r2SCAN+rVV10 predicts that RbCdAuS2 (Pcca) has a principal EFG component V<sub>zz</sub> at the S site of 5.19 ×10²¹ V/m², a (V<sub>xx</sub> − V<sub>yy</sub>)/V<sub>zz</sub> at the S site of 0.06, a magnitude of e²qQ/h at the S site of 8.72 MHz and a highest S NQR frequency of 4.36 MHz. r2SCAN predicts that Y<sub>6</sub>CoRh<sub>2</sub> (P2<sub>1</sub>/c) has a principal EFG component V<sub>zz</sub> at the Co site of 1.90 ×10²¹ V/m², a (V<sub>xx</sub> − V<sub>yy</sub>)/V<sub>zz</sub> at the Co site of 0.36, a magnitude of e²qQ/h at the Co site of 19.3 MHz, a highest Co NQR frequency of 4.09 MHz, a principal EFG component V<sub>zz</sub> at the Rh site of -7.36 ×10²¹ V/m² and a (V<sub>xx</sub> − V<sub>yy</sub>)/V<sub>zz</sub> at the Rh site of 0.87.